{"compound": "ThGeO4", "space_group": "I41/amd", "method": "HSE06", "remark": "without LO-TO splitting", "top zone-centre optical mode [cm-1]": 838}
{"compound": "La3MgBi5(0001)", "space_group": "#193", "method": "PBEsol", "work function φ [eV]": 3.82}
{"compound": "TaBe3", "space_group": "R-3m", "system": "(11-26) surface", "method": "LDA", "surface energy per unit area [J m-2]": 3.21}
{"compound": "ScAu", "space_group": "Pm-3m", "method": "r²SCAN", "shear elastic modulus [GPa]": 42, "modulus of elasticity in tension [GPa]": 112}